First-principles data

Compound  Symmetry  Method  Energy of mixing from BaSi2 and BaGe2 in the P4332 structure [meV/atom]
Ba4Si5Ge3  R3, No. 146  PBEsol  10.09
Ba4SiGe7  R3, No. 146  PBEsol  2.64